First-principles data

[r2SCAN+U+rVV10] Cs2RbNiBr6 in P-3m1: total magnetic moment per atom = 0.10 μB/atom
[r2SCAN+rVV10] Na2CeAcS4 in P2/m: total magnetic moment per atom = 0.12 μB/atom